DFT results

We ran PBEsol+DMFT on Pd2ZrLaGe2 (P-3m1) and found that its max. long-lived d moment (PM state) is 0.011 μB, its maximum short-time (τ = 0) d-shell moment is 0.787 μB and its m*/m_band is 1.010.